Relaxed structures from a DFT study of an In vacancy near the interface of Al2O3 on cation-terminated In0.5Ga0.5As(001)

They can include metastable forms and reference structures, such as a clean host or a free molecule. Learned potentials proposed many of the starting structures, and made any amorphous part.

A periodic cell (Al58As48Ga28H2In27O98, net moment 1 μB), relaxed in r2SCAN:
261
Lattice="11.849 0 0 0 11.7451 0 0.4268 0.5867 31.418" pbc="T T T"
In 6.508 5.663 -0.002
In 0.452 0.112 0.118
O 7.926 10.712 0.117
Ga 2.643 3.315 0.342
In 6.151 0.131 0.451
In 10.842 6.415 0.539
Ga 8.942 9.353 0.847
Ga 2.897 9.117 0.902
As 4.417 4.75 1.527
As 7.728 1.869 1.641
As 1.486 7.353 1.715
As 7.481 7.559 1.715
As 10.607 10.756 1.907
As 1.648 1.726 2.014
As 4.421 10.669 1.985
Ga 9.2 6.334 2.963
As 0.117 3.281 3.133
In 6.045 3.337 3.07
Ga 3.078 6.119 3.117
Ga 9.135 0.445 3.175
In 6.003 9.04 3.304
In 0.246 9.092 3.265
Ga 3.107 0.376 3.466
As 7.824 4.749 4.464
As 1.728 4.517 4.609
As 7.746 10.59 4.599
As 4.606 1.834 4.72
As 10.572 1.879 4.674
As 4.393 7.545 4.716
As 10.426 7.657 4.674
As 1.813 10.519 4.794
In 6.181 6.13 6.036
In 6.156 0.265 6.136
Ga 9.085 3.323 6.068
In 0.164 6.107 6.074
Ga 9.049 9.119 6.121
In 0.203 0.279 6.176
Ga 3.16 3.185 6.173
Ga 3.144 9.053 6.231
As 1.781 1.757 7.649
As 7.752 1.788 7.557
As 4.532 4.707 7.559
As 10.419 4.709 7.617
As 1.737 7.574 7.61
As 7.677 7.645 7.583
As 4.523 10.566 7.624
As 10.404 10.576 7.604
In 6.106 3.218 9.043
Ga 3.141 0.275 9.092
Ga 9.062 0.306 9.072
In 0.151 3.221 9.1
Ga 3.147 6.139 9.051
Ga 9.045 6.184 9.058
In 0.131 9.069 9.066
In 6.084 9.082 9.102
As 4.502 1.763 10.537
As 1.755 4.719 10.535
As 7.682 4.714 10.527
As 1.726 10.555 10.523
As 7.692 10.568 10.54
As 10.413 1.742 10.575
As 4.485 7.585 10.553
As 10.403 7.605 10.566
In 6.115 0.312 12.014
Ga 3.104 3.239 11.975
Ga 9.043 3.252 12
Ga 3.06 9.048 11.954
Ga 9.019 9.065 12.011
In 11.998 0.256 12.06
In 6.101 6.149 12.061
In 12.007 6.151 12.066
As 4.447 10.519 13.339
As 1.714 1.834 13.462
As 7.679 1.833 13.482
As 4.464 4.668 13.481
As 10.41 4.663 13.535
As 1.715 7.662 13.542
As 10.365 10.5 13.489
As 7.698 7.609 13.558
Ga 3.12 0.281 14.735
Ga 9.028 0.302 14.88
Ga 3.093 6.132 14.927
In 6.022 9.145 14.89
In 6.01 3.203 15.011
In 11.971 3.222 15.092
Ga 9.06 6.09 15.054
In 11.845 9.001 15.066
As 1.647 10.718 16.198
As 4.522 1.487 16.332
As 7.485 10.784 16.295
As 4.525 7.577 16.382
As 10.398 1.592 16.485
As 7.685 4.56 16.52
As 1.796 4.726 16.48
As 10.408 7.455 16.682
Ga 2.919 9.066 17.415
Ga 8.771 9.127 17.492
Ga 3.078 2.919 17.624
In 6.439 6.446 17.798
In 0.445 0.486 18.013
Ga 8.902 2.823 18
O 1.535 8.024 18.15
In 6.094 0.404 18.286
In 0.527 6.195 18.316
O 7.395 8.174 18.385
O 1.626 2.136 18.579
O 7.867 1.506 18.917
O 4.338 3.347 18.941
H 9.671 3.702 19.02
O 2.826 10.036 19.093
O 8.757 10.182 19.112
O 3.349 6.03 19.515
O 4.339 0.713 19.596
Al 1.365 9.005 19.591
O 5.741 10.265 19.668
O 0.727 4.625 19.766
Al 4.571 4.855 19.788
O 6.06 5.849 19.787
Al 7.236 9.307 19.758
O 11.511 9.344 19.837
O 11.674 11.771 19.941
Al 1.159 2.958 20.072
Al 10.203 10.647 20.122
Al 4.053 10.801 20.152
O 11.796 6.96 20.466
Al 4.388 2.261 20.572
Al 8.032 1.484 20.741
O 11.478 2.506 20.831
O 6.289 2.215 20.882
Al 3.096 6.823 21.005
O 2.27 8.334 20.954
O 9.593 0.492 21.105
O 2.608 2.936 21.089
O 7.202 8.217 21.192
Al 0.461 5.515 21.253
Al 11.015 8.34 21.336
O 4.76 4.034 21.374
Al 6.2 6.724 21.364
O 9.595 9.538 21.401
O 8.583 3.102 21.498
Al 11.441 0.841 21.624
O 3.203 10.627 21.809
Al 6.72 3.696 21.903
O 7.36 11.929 21.904
Al 10.308 3.288 21.956
O 2.125 5.666 21.998
O 4.552 6.934 21.988
O 4.32 1.208 22.164
O 10.968 4.915 22.245
O 1.26 0.929 22.385
Al 3.071 4.082 22.443
O 6.932 5.444 22.356
O 9.906 7.391 22.476
Al 8.503 8.549 22.494
O 0.341 9.044 22.526
Al 2.158 9.257 22.482
Al 6 1.087 22.601
Al 8.995 11.485 22.797
Al 2.889 12.123 22.814
O 10.878 11.431 23.014
O 11.018 2.329 23.269
O 6.533 2.694 23.345
Al 10.276 6.029 23.507
O 1.605 3.746 23.615
O 2.875 8.099 23.643
O 4.151 4.751 23.709
O 8.558 9.959 23.664
Al 1.04 2.058 23.794
Al 3.791 6.556 23.817
O 7.609 7.681 23.831
Al 11.798 10.208 23.826
O 8.854 1.157 23.937
Al 7.261 5.983 24.051
O 1.777 10.319 24.087
O 8.942 5.164 24.243
O 6.186 0.455 24.364
O 2.807 1.287 24.358
O 11.735 6.346 24.484
Al 7.349 1.771 24.581
Al 1.176 5.098 24.747
O 5.271 6.812 24.735
Al 10.311 1.675 24.916
Al 8.169 8.933 25.095
Al 2.383 8.963 25.115
O 12.094 1.419 25.23
O 11.005 9.54 25.246
Al 5.017 4.654 25.265
O 6.779 4.787 25.259
O 2.609 5.951 25.266
O 6.346 9.543 25.379
O 9.461 7.55 25.58
Al 8.529 4.142 25.724
O 10.24 3.352 25.822
Al 11.385 7.752 25.754
Al 6.091 11.227 25.85
Al 3.698 1.456 25.888
Al 5.375 8.168 25.886
O 7.837 2.515 26.038
O 4.607 3.028 25.985
O 1.227 8.306 26.246
O 3.707 8.74 26.236
O 9.741 0.496 26.278
O 1.034 4.284 26.326
O 4.582 11.8 26.531
O 8.569 9.702 26.691
Al 10.264 10.497 26.7
Al 0.751 1.003 26.827
O 4.475 5.358 26.92
O 2.396 1.46 27.129
Al 11.433 3.637 27.122
Al 2.575 5.101 27.068
O 11.113 6.575 27.135
Al 9.346 6.657 27.095
O 6.516 7.487 27.094
O 12.077 11.139 27.078
O 6.958 12.042 27.212
O 8.673 5.056 27.261
Al 8.449 1.307 27.381
Al 2.57 8.072 27.626
Al 4.814 3.655 27.762
O 11.572 2.022 27.87
O 1.855 6.444 28.041
Al 7.575 8.864 28.032
Al 5.541 6.35 28.14
O 10.803 9.391 28.216
O 3.067 3.788 28.255
O 4.12 7.549 28.444
O 5.983 9.742 28.417
Al 5.415 12.068 28.356
O 4.899 2.071 28.476
O 8.607 2.683 28.542
O 6.184 4.643 28.504
O 8.785 7.484 28.479
Al 12.045 6.194 28.569
Al 12.212 10.33 28.612
Al 7.919 4.25 28.713
O 11.761 4.45 28.722
O 1.956 9.492 28.731
Al 3.08 1.901 28.774
O 9.279 12.076 28.817
O 3.705 11.868 29.142
Al 10.705 1.261 29.245
Al 5.153 8.587 29.432
Al 9.924 8.466 29.482
O 8.384 9.549 29.503
O 6.162 7.154 29.744
O 11.817 11.661 29.743
O 11.248 7.054 29.833
Al 3 10.473 29.812
Al 8.091 11.215 29.784
O 6.516 12.034 29.838
O 1.734 2.059 29.964
Al 0.658 3.479 30.044
O 8.263 4.8 30.408
O 10.948 2.546 30.535
O 4.167 9.384 30.616
H 4.071 3.097 30.864
O 1.46 4.567 31.147
O 10.371 8.867 31.177
O 2.174 10.821 31.325
Ga 9.566 3.748 31.377

A periodic cell (Al58As48Ga28H2In27O98, net moment 1 μB), relaxed in r2SCAN:
261
Lattice="11.849 0 0 0 11.7451 0 0.4268 0.5867 31.418" pbc="T T T"
In 6.58 5.646 0.011
In 0.465 0.18 0.076
Ga 9.175 3.203 0.12
O 7.856 10.592 0.187
Ga 2.696 3.36 0.279
In 11.367 6.598 0.3
In 6.066 0.059 0.461
Ga 2.895 9.184 0.877
Ga 8.966 9.261 0.878
As 4.446 4.745 1.519
As 7.619 1.843 1.606
As 10.402 4.638 1.734
As 7.571 7.425 1.786
As 1.531 7.476 1.823
As 1.722 1.737 1.932
As 10.605 10.78 1.919
As 4.405 10.621 2.049
Ga 8.722 0.077 2.925
In 5.956 3.278 3.141
Ga 3.091 6.058 3.137
Ga 8.956 5.979 3.234
In 5.955 8.885 3.268
In 0.144 9.109 3.403
Ga 2.993 0.306 3.475
As 0.203 2.848 3.477
As 1.703 4.497 4.572
As 7.598 10.471 4.639
As 4.48 1.784 4.735
As 7.702 4.471 4.73
As 10.319 7.537 4.666
As 4.311 7.522 4.75
As 1.546 10.695 4.915
In 11.531 0.899 5.857
In 0.092 6.032 6.081
In 6.08 6.055 6.131
Ga 9.044 9.075 6.143
In 6.044 0.244 6.152
Ga 9.196 2.912 6.183
Ga 3.065 3.175 6.206
Ga 2.979 9.107 6.206
As 10.394 10.673 7.468
As 1.621 1.715 7.567
As 10.349 4.616 7.613
As 4.423 4.678 7.622
As 1.651 7.553 7.588
As 7.619 7.621 7.579
As 4.426 10.525 7.619
As 7.619 1.68 7.664
Ga 3.014 0.256 9.037
Ga 8.992 6.146 9.04
In 11.895 9.118 8.976
Ga 8.991 0.192 9.073
In 0.125 3.204 9.117
In 6.013 3.197 9.092
Ga 3.052 6.139 9.074
In 6.015 9.056 9.096
As 4.386 1.726 10.526
As 10.348 1.702 10.546
As 7.634 4.691 10.527
As 10.351 7.616 10.513
As 1.649 10.533 10.504
As 1.687 4.716 10.566
As 4.423 7.569 10.556
As 7.62 10.513 10.565
Ga 3.004 9.045 11.944
In 11.937 0.246 12.044
In 6.044 0.303 11.993
Ga 3.042 3.225 11.982
Ga 9.005 3.218 11.984
Ga 8.968 9.027 12.011
In 6.055 6.134 12.056
In 11.938 6.172 12.051
As 4.396 10.509 13.337
As 1.659 1.814 13.462
As 7.629 1.813 13.466
As 4.423 4.65 13.477
As 10.367 4.652 13.518
As 1.671 7.654 13.536
As 10.319 10.479 13.481
As 7.659 7.581 13.563
Ga 3.079 0.276 14.734
Ga 8.995 0.293 14.866
Ga 3.061 6.127 14.916
In 5.993 9.143 14.876
In 5.981 3.193 15.002
In 11.939 3.224 15.081
Ga 9.025 6.064 15.052
In 11.814 9.001 15.059
As 1.617 10.712 16.203
As 4.503 1.474 16.326
As 7.467 10.771 16.292
As 4.505 7.57 16.368
As 10.372 1.588 16.476
As 7.653 4.547 16.523
As 1.777 4.717 16.474
As 10.387 7.442 16.673
Ga 2.911 9.066 17.403
Ga 8.768 9.124 17.488
Ga 3.082 2.922 17.621
In 6.427 6.456 17.787
In 0.434 0.503 18.008
Ga 8.889 2.824 17.992
O 1.54 8.015 18.153
In 6.097 0.404 18.274
In 0.507 6.2 18.295
O 7.39 8.176 18.385
O 1.634 2.139 18.582
O 7.865 1.504 18.924
O 4.35 3.348 18.939
H 9.666 3.702 19.009
O 2.837 10.035 19.086
O 8.77 10.178 19.115
O 3.392 6.043 19.51
O 4.355 0.718 19.602
Al 1.378 9 19.588
O 5.75 10.267 19.671
O 0.755 4.642 19.761
Al 4.601 4.856 19.781
O 6.092 5.85 19.787
Al 7.244 9.312 19.754
O 11.53 9.357 19.839
O 11.682 11.785 19.944
Al 1.181 2.973 20.069
Al 10.216 10.658 20.121
Al 4.064 10.803 20.143
O 11.821 6.98 20.473
Al 4.404 2.265 20.573
Al 8.045 1.492 20.745
O 11.5 2.519 20.826
O 6.307 2.223 20.898
Al 3.133 6.834 20.996
O 2.296 8.339 20.953
O 9.608 0.508 21.115
O 2.63 2.949 21.089
Al 0.498 5.533 21.245
O 7.23 8.228 21.194
Al 11.039 8.36 21.339
O 4.786 4.045 21.371
Al 6.232 6.732 21.356
O 9.622 9.56 21.412
O 8.603 3.115 21.5
Al 11.461 0.857 21.623
O 3.225 10.639 21.802
Al 10.332 3.302 21.947
Al 6.745 3.708 21.905
O 7.38 11.947 21.925
O 2.161 5.68 21.994
O 4.587 6.952 21.988
O 4.339 1.223 22.176
O 11 4.926 22.232
O 1.282 0.94 22.39
Al 3.107 4.096 22.438
O 6.968 5.458 22.354
O 9.93 7.41 22.477
Al 8.527 8.572 22.496
O 0.37 9.068 22.529
Al 2.188 9.268 22.473
Al 6.021 1.112 22.611
Al 9.014 11.512 22.809
Al 2.909 12.128 22.821
O 10.897 11.461 23.029
O 11.043 2.344 23.263
O 6.56 2.719 23.36
Al 10.324 6.043 23.487
O 1.642 3.764 23.614
O 2.911 8.118 23.642
O 4.195 4.771 23.698
O 8.581 9.981 23.672
Al 1.071 2.077 23.794
Al 3.836 6.578 23.801
O 7.631 7.703 23.834
Al 11.837 10.242 23.821
O 8.87 1.182 23.964
Al 7.327 5.997 24.037
O 1.821 10.35 24.075
O 8.994 5.187 24.24
O 6.201 0.483 24.381
O 2.832 1.305 24.364
O 11.79 6.374 24.45
Al 7.363 1.8 24.608
Al 1.222 5.119 24.74
O 5.296 6.82 24.755
Al 10.347 1.697 24.91
Al 2.429 8.998 25.106
Al 8.199 8.956 25.1
O 12.125 1.463 25.241
O 11.049 9.573 25.243
Al 5.069 4.697 25.253
O 6.836 4.811 25.253
O 2.668 5.953 25.266
O 6.376 9.56 25.396
O 9.496 7.582 25.562
Al 8.57 4.159 25.719
Al 11.431 7.784 25.711
O 10.269 3.374 25.797
Al 3.726 1.489 25.889
Al 5.416 8.176 25.904
Al 6.105 11.244 25.855
O 4.655 3.059 25.974
O 7.858 2.538 26.08
O 1.27 8.331 26.225
O 3.751 8.779 26.232
O 9.78 0.515 26.292
O 1.07 4.318 26.325
O 4.601 11.825 26.546
O 8.612 9.719 26.699
Al 10.313 10.521 26.703
Al 0.775 1.066 26.851
O 4.563 5.381 26.931
Al 2.65 5.124 27.04
O 2.429 1.513 27.136
Al 11.45 3.685 27.104
O 11.162 6.585 27.063
Al 9.397 6.673 27.067
O 6.587 7.498 27.099
O 12.127 11.193 27.077
O 6.975 12.063 27.213
O 8.753 5.059 27.264
Al 8.487 1.286 27.378
Al 2.619 8.12 27.615
Al 4.893 3.679 27.747
O 11.589 2.09 27.883
O 1.94 6.473 27.998
Al 7.639 8.867 28.042
Al 5.623 6.354 28.149
O 3.139 3.828 28.237
O 10.833 9.48 28.223
O 4.181 7.582 28.429
Al 5.44 12.106 28.356
O 4.951 2.103 28.475
O 8.86 2.681 28.54
O 6.305 4.63 28.493
Al 12.128 6.232 28.465
O 8.875 7.49 28.475
O 6.059 9.739 28.453
Al 12.222 10.444 28.641
Al 8.052 4.229 28.729
O 11.78 4.516 28.703
O 1.969 9.549 28.714
Al 3.119 1.967 28.773
O 9.247 12.07 28.853
Al 10.569 1.448 29.233
O 3.738 11.919 29.158
Al 10.001 8.501 29.466
Al 5.2 8.591 29.45
O 8.441 9.523 29.537
O 11.437 7.211 29.689
O 11.759 11.801 29.74
O 6.199 7.14 29.764
Al 3.028 10.505 29.787
Al 8.096 11.18 29.83
O 6.535 12.039 29.846
O 1.755 2.139 29.944
Al 0.683 3.557 30.026
O 8.367 4.76 30.44
O 10.937 2.696 30.583
O 4.179 9.407 30.606
H 4.117 3.148 30.785
O 1.543 4.671 31.065
O 10.467 8.855 31.186
O 2.149 10.841 31.277

A periodic cell (Al58As48Ga28H2In27O98, charge +1), relaxed in r2SCAN:
261
Lattice="11.849 0 0 0 11.7451 0 0.4268 0.5867 31.418" pbc="T T T"
In 0.387 0.14 0.053
Ga 9.082 3.057 0.098
O 7.849 10.553 0.131
In 11.505 6.427 0.247
Ga 2.533 3.38 0.305
In 6.117 0.046 0.443
Ga 8.991 9.233 0.798
Ga 2.908 9.257 0.886
As 4.434 4.769 1.427
As 7.606 1.805 1.661
As 10.249 4.593 1.724
As 7.595 7.45 1.787
As 1.544 7.493 1.822
As 1.435 1.832 1.94
As 10.553 10.731 1.873
As 4.382 10.745 2.062
Ga 3.486 6.463 2.843
In 5.903 3.301 3.109
Ga 9.019 0.35 3.157
As 11.844 3.376 3.268
Ga 8.97 6.098 3.329
In 6.045 9.043 3.273
In 0.05 9.085 3.376
Ga 2.927 0.488 3.457
As 10.358 1.882 4.589
As 7.688 10.562 4.65
As 7.549 4.636 4.688
As 4.391 7.634 4.748
As 4.302 2.011 4.777
As 10.524 7.372 4.793
As 1.682 10.569 4.774
In 0.585 5.611 6.009
In 5.982 0.338 6.088
Ga 9.064 9.003 6.127
In 0.086 0.368 6.159
Ga 8.992 3.274 6.171
Ga 2.781 3.519 6.234
In 6.021 6.124 6.19
Ga 3.007 9.109 6.24
As 7.635 1.739 7.578
As 10.42 4.713 7.566
As 1.664 7.541 7.572
As 7.622 7.64 7.606
As 4.443 10.58 7.602
As 10.338 10.572 7.568
As 1.678 1.799 7.657
As 4.401 4.723 7.673
Ga 9.027 6.17 9.04
In 11.926 9.061 9.03
Ga 3.063 0.288 9.082
Ga 8.974 0.263 9.078
In 6.038 3.213 9.08
In 11.886 3.21 9.144
Ga 3.071 6.212 9.116
In 6.02 9.105 9.101
As 4.425 1.757 10.542
As 1.674 4.729 10.541
As 7.654 4.713 10.517
As 1.669 10.546 10.505
As 10.325 1.704 10.587
As 4.448 7.616 10.584
As 10.36 7.606 10.551
As 7.625 10.556 10.56
In 6.056 0.322 12.027
Ga 8.989 3.242 12.01
Ga 3.037 3.254 11.976
Ga 3.015 9.067 11.971
Ga 8.975 9.052 12.016
In 11.948 0.243 12.059
In 6.072 6.151 12.062
In 11.955 6.159 12.082
As 4.402 10.528 13.353
As 1.665 1.83 13.455
As 7.632 1.831 13.491
As 4.427 4.668 13.47
As 10.366 4.656 13.536
As 1.676 7.668 13.545
As 10.323 10.49 13.492
As 7.666 7.602 13.565
Ga 3.078 0.293 14.742
Ga 8.999 0.304 14.883
Ga 3.066 6.138 14.922
In 5.995 9.152 14.891
In 5.97 3.211 15.013
In 11.942 3.225 15.094
Ga 9.028 6.079 15.062
In 11.814 9.005 15.074
As 1.618 10.719 16.204
As 4.504 1.48 16.33
As 7.471 10.777 16.301
As 4.504 7.577 16.375
As 10.379 1.59 16.487
As 7.653 4.556 16.523
As 1.782 4.722 16.474
As 10.388 7.446 16.683
Ga 2.905 9.07 17.41
Ga 8.767 9.125 17.499
Ga 3.079 2.921 17.621
In 6.425 6.457 17.792
In 0.436 0.493 18.021
Ga 8.888 2.826 17.999
O 1.533 8.017 18.152
In 6.094 0.402 18.283
In 0.514 6.196 18.302
O 7.386 8.177 18.388
O 1.63 2.138 18.576
O 7.867 1.501 18.923
O 4.349 3.343 18.936
H 9.658 3.713 19.012
O 2.824 10.034 19.091
O 8.765 10.174 19.125
O 3.386 6.035 19.509
O 4.347 0.711 19.597
Al 1.368 8.994 19.595
O 5.743 10.262 19.672
O 0.754 4.637 19.76
Al 4.597 4.85 19.779
O 6.087 5.845 19.787
Al 7.237 9.309 19.761
O 11.516 9.346 19.843
O 11.682 11.773 19.953
Al 1.176 2.967 20.065
Al 10.212 10.652 20.128
Al 4.057 10.797 20.146
O 11.821 6.974 20.477
Al 4.398 2.257 20.569
Al 8.043 1.48 20.745
O 11.495 2.51 20.816
O 6.302 2.207 20.896
Al 3.129 6.826 20.996
O 2.293 8.332 20.955
O 9.607 0.499 21.12
O 2.625 2.939 21.084
Al 0.496 5.524 21.247
O 7.224 8.221 21.198
Al 11.032 8.352 21.344
O 4.784 4.034 21.367
Al 6.23 6.722 21.357
O 9.616 9.563 21.429
O 8.596 3.103 21.498
Al 11.454 0.854 21.632
O 3.223 10.627 21.808
Al 10.326 3.292 21.937
Al 6.739 3.694 21.902
O 7.373 11.926 21.917
O 2.16 5.671 21.997
O 4.583 6.939 21.99
O 4.331 1.215 22.17
O 10.997 4.913 22.229
O 1.278 0.926 22.389
Al 3.105 4.082 22.433
O 6.964 5.444 22.352
O 9.92 7.399 22.475
Al 8.517 8.561 22.502
O 0.366 9.058 22.53
Al 2.186 9.256 22.479
Al 6.013 1.096 22.598
Al 9.007 11.485 22.804
Al 2.906 12.119 22.816
O 10.889 11.451 23.047
O 11.039 2.318 23.245
O 6.551 2.702 23.356
Al 10.318 6.03 23.481
O 1.635 3.748 23.607
O 2.911 8.102 23.646
O 4.191 4.753 23.696
O 8.569 9.965 23.685
Al 1.068 2.062 23.789
Al 3.835 6.56 23.791
O 7.619 7.686 23.838
Al 11.833 10.227 23.826
O 8.854 1.162 23.952
Al 7.325 5.978 24.034
O 1.816 10.33 24.086
O 8.992 5.169 24.235
O 6.182 0.464 24.375
O 2.824 1.294 24.362
O 11.788 6.362 24.438
Al 7.349 1.776 24.601
Al 1.217 5.105 24.727
O 5.29 6.791 24.76
Al 10.34 1.655 24.882
Al 8.191 8.935 25.108
Al 2.428 8.978 25.112
O 12.118 1.444 25.235
O 6.833 4.788 25.249
O 11.042 9.546 25.243
Al 5.064 4.689 25.25
O 2.665 5.929 25.264
O 6.367 9.542 25.411
O 9.487 7.557 25.559
Al 8.561 4.126 25.7
Al 11.429 7.766 25.702
O 10.253 3.331 25.771
Al 6.079 11.227 25.847
Al 3.708 1.483 25.886
Al 5.416 8.148 25.904
O 4.638 3.052 25.984
O 7.84 2.509 26.08
O 1.27 8.311 26.232
O 3.752 8.752 26.242
O 1.058 4.299 26.312
O 9.769 12.223 26.272
O 4.584 11.822 26.552
O 8.611 9.679 26.719
Al 10.303 10.485 26.705
Al 0.761 1.032 26.841
O 4.559 5.372 26.941
Al 2.647 5.103 27.02
O 11.162 6.557 27.041
O 2.408 1.503 27.137
Al 11.438 3.641 27.066
Al 9.399 6.631 27.052
O 6.584 7.471 27.108
O 12.113 11.16 27.072
O 6.949 12.041 27.207
O 8.76 5.013 27.252
Al 8.47 1.244 27.351
Al 2.621 8.097 27.62
Al 4.88 3.676 27.751
O 11.573 2.055 27.875
O 1.947 6.444 27.993
Al 7.662 8.803 28.06
O 3.12 3.819 28.24
Al 5.617 6.338 28.159
O 10.847 9.416 28.227
Al 12.134 6.178 28.422
Al 5.42 12.129 28.35
O 4.929 2.112 28.503
O 8.858 2.63 28.549
O 6.307 4.611 28.496
O 8.888 7.42 28.483
O 4.181 7.576 28.457
O 6.118 9.703 28.512
Al 12.217 10.406 28.63
Al 8.054 4.194 28.71
O 11.737 4.475 28.665
O 1.969 9.528 28.724
Al 3.089 1.968 28.771
O 9.217 12.005 28.808
Al 10.514 1.411 29.192
O 3.717 11.918 29.15
Al 10.032 8.423 29.476
Al 5.208 8.578 29.478
O 8.485 9.455 29.558
O 11.457 7.121 29.681
O 11.728 11.771 29.713
O 6.201 7.116 29.78
Al 3.026 10.498 29.781
Al 8.05 11.109 29.775
O 6.519 12.03 29.83
O 1.733 2.156 29.968
Al 0.61 3.534 29.997
O 8.38 4.727 30.431
O 10.891 2.644 30.573
O 4.185 9.419 30.626
H 4.023 3.2 30.872
O 1.399 4.729 31.037
O 10.495 8.71 31.212
O 2.147 10.86 31.271
In 7.075 6.24 31.411
